Computed values

crystal & case & theory & remark & shortest Ga–S interatomic distance for Ga with 4 neighbours [Å] & max. Ga-S distance (Ga CN = 4) [Å] & Ga–Se bond length at 6-coordinated Ga [Å] & Ga–S bond length at 6-coordinated Ga [Å] \\
\hline
an α-In2Se3-type monolayer of Ga2S2Se (S-Ga-S-Ga-Se from the bottom) & relaxed from a polar start, fourfold metal below and sixfold above & r²SCAN+rVV10 & not checked against measurements & 2.19 & 2.34 & 2.46 & 2.60 \\